Nb on Hf's site next to Si on Hf's site in monoclinic HfO2 (P21/c) (charge 0, C1 symmetry) was studied in r2SCAN meta-GGA, where its mean distance from Si to 3 O neighbours (for the defect's Si) equals 1.665 Å and its net spin moment equals 1 μB.

A defect pair of a Si substitutional on La and a N substitutional on O in hexagonal La2O3 (P-3m1) (q = +2, 4-coordinate O site, point group C1) was studied in r2SCAN meta-GGA, where its mean distance from Si to 3 O neighbours (for the defect's Si) equals 1.664 Å, its bond length N-O (at the defect) equals 1.530 Å and its net spin moment equals 0 μB.

A defect pair of a Zr substitutional on Al and a Si substitutional on Al in alpha-Al2O3 (R-3c) (q = 0, point group C3) was studied in PBEsol at r2SCAN's lattice, where its mean distance from Si to 3 O neighbours (for the defect's Si) equals 1.732 Å.

Within PBEsol at r2SCAN's lattice, a defect pair of a Ta substitutional on Hf and a Si substitutional on Hf in ordered Hf0.5Zr0.5O2 (Pc) (polar o-phase, Hf/Zr on alternating (001) planes, q = -1, defect point group C1) is found to have a mean distance from Si to 3 O neighbours (for the defect's Si) of 1.793 Å.